DFT results

[DFT-PBE] Cd2SSe (space group P-4m2): a-axis length = 4.291 Å, length of lattice vector c = 6.069 Å